First-principles data

PBEsol on HSE06 geometries gives a defect pair of S replacing O and Ti replacing Hf in monoclinic HfO2 (charge -2, spin 1, on the O site with 3 Hf at a mean 2.08 Å, about C1 symmetry, nucleus: O with 3 Hf at 2.10 to 2.19 Å and 1 Ti at 2.28 Å, 2.28 Å from the atom with the most spin) an isotropic ¹⁷O hyperfine coupling a of 2.11 MHz, an axial ¹⁷O hyperfine coupling b (A∥ = a + 2b) of -0.73 MHz and a net spin on the atom (in its Voronoi cell) of 0.030 electrons.